DFT results

We ran SCAN+rVV10 on SeTa2 (space group P4/nmm) and found that its DOS within ~0.4 eV of EF is 0.555 states/eV per atom. When CaLa3O12Ti4 (space group Pm) is calculated with vdW-DF-C09, the DOS within ~0.4 eV of EF is 0.396 states/eV per atom. When Co4Ge2Hf3Si2 (space group C2/m) is calculated with LDA (VWN), the DOS within ~0.4 eV of EF is 0.656 states/eV per atom. We ran DFT-LDA on P substituting for Ge (next to 4 Ge) in SnGe3 (space group R3m) (8.33% P) and found that its DOS within ~0.4 eV of EF is 0.167 states/eV per atom. When neutral As_{S} (site 1 of 2) in AsGeLa4S2 (space group P2/m) (32-atom simulation cell) is calculated with HSE, the DOS within ~0.4 eV of EF is 0.199 states/eV per atom. When C2Ge5PSi6Sn2 (space group Cm) (intermediate pair) is calculated with GGA-PBEsol, the DOS within ~0.4 eV of EF is 0.158 states/eV per atom and the pair binding energy (negative = bound) is -0.040 eV. When Ag3AsSe4 (space group P-43m) is calculated with DFT-LDA, the DOS within ~0.4 eV of EF is 0.450 states/eV per atom. When La5Rh2Au (space group Fmmm) is calculated with SOGGA, the DOS within ~0.4 eV of EF is 1.093 states/eV per atom. We ran vdW-DF2 on Al2Co3GaIn (space group C2/m) and found that its DOS within ~0.4 eV of EF is 0.552 states/eV per atom, its DOS spin polarization near EF is 3.55 % and its maximum local spin moment is 0.310 Bohr magnetons. We ran DFT-LDA on ordered In0.5Ga0.5P0.5Sb0.5 (space group P3m1) and found that its DOS within ~0.4 eV of EF is 0.192 states/eV per atom. When neutral C_{i} in BGe2Ru2Sr (space group P4/mmm) (24-atom simulation cell) is calculated with r²SCAN, the DOS within ~0.4 eV of EF is 0.253 states/eV per atom. We ran rev-vdW-DF2 on Pt3S3Te5Ti (space group Cm) and found that its DOS within ~0.4 eV of EF is 0.312 states/eV per atom.